DFT results

crystal	space group	case	functional	remark	result	experiment
monoclinic Ru13Ti8Ge7	Cm	-	r²SCAN	the magnetic order is undecided	magnetization M 0.00 Bohr magnetons per atom	-
TlNbF8	P-1	-	r²SCAN+rVV10	-	V/N 17.0 Å³/atom	-
triclinic SnHf3O8	P-1	-	r²SCAN	-	clamped-ion dielectric permittivity ε(∞) 4.49; min. optical phonon freq. (Γ point) 81 cm⁻¹; wavenumber of the highest vibrational mode at the Brillouin zone center with TO–LO splitting 791 cm⁻¹	-
orthorhombic Cu3KO4	Cmmm	-	r²SCAN+U+rVV10	-	magnetization M 0.00 Bohr magnetons per atom	-
orthorhombic Ru2LaSrO6	Pmn21	(210) slab	r²SCAN	-	surface energy γ 1.49 J/m^2	-
tetragonal zirconium silicon selenide	P4/nmm	-	r²SCAN, for its lowest face	-	surface energy 0.15 J/m^2; Φ 4.85 eV	-
rhombohedral Sc6B8NCl	R3m	-	r²SCAN	-	computed electronic band gap 0.00 eV	-
Gd2O3	Pbca	-	HSE	-	maximum local moment m_max 6.86 Bohr magnetons; magnetization 0.00 T; E(lowest non-FM order) − E(FM) -2 meV per magnetic atom	-
monoclinic MgSb6	C2/m	-	r²SCAN+rVV10	-	weighted surface energy of the Wulff shape 0.32 J/m^2; area fraction of the dominant facet family in the Wulff shape 28 %; flatness of the crystal's equilibrium form 1.02; elongation of the Wulff polyhedron 1.15; sphericity Ψ of the equilibrium particle shape 0.92; formation energy at a particle size of 5 nm 0.148 eV per atom	-
rhombohedral Mo3Te3S	R-3	-	rev-vdW-DF2	-	ΔEf -0.34 eV per atom	-
Mg4Se3S	I-42m	(110) surface	r²SCAN+rVV10	-	surface energy γ 0.67 J/m^2	-
rhombohedral Zr2ScPS4	R-3m	-	r²SCAN	-	magnetization M 0.00 Bohr magnetons per atom	-
monoclinic CdMgSrP2	P21/c	(100) slab	r²SCAN	-	surface energy γ 0.67 J/m^2	-
MnN	P4/mmm	-	r²SCAN	-	V/N 10.1 Å³/atom	-
orthorhombic Sc3SbO7	C2221	-	GGA-PBEsol	-	crystallographic density Dx 4.88 g/cm^3; decomposition energy ΔEd (compound minus competing phases) 63 meV per atom	-
orthorhombic Be3MgPo2Te2	Pmm2	-	r²SCAN+rVV10	-	ΔEf -0.39 eV per atom	-
Ni8CrNb15O48	P1	-	r²SCAN+U	the magnetic order is undecided	maximum local moment m_max 1.70 Bohr magnetons; magnetization 0.25 T; E(lowest non-FM order) − E(FM) 0.0 meV per magnetic atom	-
titanium(IV) oxide(B)	-	-	r²SCAN+U+rVV10	-	ΔEf -3.29 eV per atom	TiO2 (phase not stated): formation enthalpy -944.7 kJ/mol (298 K)
BiVMoO7	P21	-	r²SCAN+rVV10	-	bulk modulus B0 56 GPa	-
monoclinic Ti3K2O6	P21/m	-	r²SCAN	-	modulus of rigidity (G) 39 GPa; Young's modulus 101 GPa	-
orthorhombic tungsten(IV) oxide	Pnma	(100) slab	r²SCAN	-	surface energy γ 1.74 J/m^2	-
GdCu8Cd3InGe3Te4Se12	Pm	-	r²SCAN+rVV10	-	V/N 24.3 Å³/atom	-
orthorhombic ordered Cu3Se1.5S0.5	Cmm2	-	r²SCAN	-	computed electronic band gap 0.00 eV	-
monoclinic Sc4Pt3PdO14	C2/m	-	r²SCAN	-	magnetization M 0.00 Bohr magnetons per atom	-
hexagonal Re7CN2	P-6m2	-	r²SCAN	-	V/N 12.3 Å³/atom	-
cubic barium yttrium tantalate	-	-	r²SCAN	-	V/N 15.1 Å³/atom	-
hexagonal Pt2Ni2As5	P-6m2	-	r²SCAN	-	ΔEf -0.28 eV per atom	-
orthorhombic SnSr4Se2S3	Imm2	V_Se^× center, under selenium-rich conditions	r²SCAN	-	E_f 4.83 eV	-
rhombohedral Sn5Sb6	R-3m	-	GGA-PBEsol	-	V/N 28.6 Å³/atom	-
orthorhombic PtZrGe	Pnma	-	r²SCAN	-	ΔEf -1.06 eV per atom	-
hexagonal WHgSe2	P-6m2	-	r²SCAN+rVV10	-	modulus of rigidity (G) 22 GPa; Young's modulus 57 GPa	-
quadruple perovskite Mn4Cu3CeO12	-	-	r²SCAN	-	ΔEf -1.93 eV per atom	-